DFT results

compound; space group; system; method; remark; result; observed
wolframite-type MoNiO₄; P2/c; Ti_{Mo}, 1 in 8; r²SCAN; not the ground state; "lattice parameter a 4.529 angstrom; lattice parameter b 5.600 angstrom; lattice parameter c 4.874 angstrom; average distance from the dopant site to its 6 nearest neighbors 1.995 angstrom; lattice volume change on a per-atom basis -1.781 %"; -
L12 Pt₃Fe; -; -; GGA-PBEsol; -; "lattice parameter a 3.856 angstrom; density 18.56 g/cc; average nearest-neighbor distance 2.727 angstrom; average distance d_avg from Pt to the 12 nearest atoms 2.727 angstrom"; a = 3.858 Å (AuCu3 I type (L1_2)), density = 18.41 g/cm³ (isoferroplatinum, calculated from X-ray cell)
α-Li₂O; -; -; HSE; -; "lattice parameter a 4.567 angstrom; density 2.084 g/cc; average nearest-neighbor distance 1.978 angstrom; shortest nearest-neighbor distance 1.978 angstrom"; a = 4.628 Å (antifluorite), density = 2.013 g/cm³ (CaF2 type)
Ga₂ScN₃; Cmc2₁; Ge_{Ga} (site 2 of 2), 1 in 8; r²SCAN; -; "lattice parameter a 3.283 angstrom; lattice parameter b 17.64 angstrom; lattice parameter c 5.061 angstrom; average distance from the dopant site to its 4 nearest neighbors 1.888 angstrom; lattice volume change on a per-atom basis -0.466 %"; -
VInO₄; I4₁/a; -; r²SCAN; -; "lattice parameter a 4.910 angstrom; lattice parameter c 10.95 angstrom; density 5.781 g/cc; average nearest-neighbor distance 1.816 angstrom; average distance d_avg from V to the 4 nearest atoms 1.733 angstrom"; VInO4 (phase not stated): density = 4.61 g/cm³ (crystalline phase)
CaCoC2O6; R-3; -; HSE; -; "lattice parameter a 4.825 angstrom; lattice parameter c 16.08 angstrom"; -
InBa₃Se₄Br; Fmmm; -; HSE; -; "lattice parameter a 12.37 angstrom; lattice parameter b 12.37 angstrom; lattice parameter c 15.04 angstrom"; -
In₃Sc₅N₈; P4mm; Pb_{In} (site 2 of 3), 8.33% Pb; r²SCAN; -; "lattice parameter a 3.227 angstrom; lattice parameter c 18.37 angstrom; average distance from the dopant site to its 6 nearest neighbors 2.366 angstrom; lattice volume change on a per-atom basis 0.750 %"; -
Ca2PdAu; P21/m; -; r²SCAN; -; "lattice parameter a 5.805 angstrom; lattice parameter b 4.481 angstrom; lattice parameter c 7.932 angstrom; density 6.572 g/cc; average nearest-neighbor distance 2.935 angstrom; ∠(a, c) of the conventional cell 110.0 deg"; -
L12 PtFe₃; -; Nb_{Fe}, 1 in 24; GGA-PBEsol; -; "lattice parameter a 3.683 angstrom; average distance from the dopant site to its 12 nearest neighbors 2.660 angstrom; lattice volume change on a per-atom basis 0.809 %"; -
Bi₂ZnBa₂; Cmc2₁; -; HSE; -; "lattice parameter a 4.907 angstrom; lattice parameter b 18.34 angstrom; lattice parameter c 8.561 angstrom; density 6.534 g/cc; average nearest-neighbor distance 3.145 angstrom; average distance d_avg from Bi to the 2 nearest atoms 2.966 angstrom"; -
elpasolite Rb2NaAlF6; Fm-3m; As substituting for Al, 1 in 4; r²SCAN; -; "lattice parameter a 8.361 angstrom; average distance from the dopant site to its 6 nearest neighbors 2.036 angstrom; lattice volume change on a per-atom basis 3.755 %"; -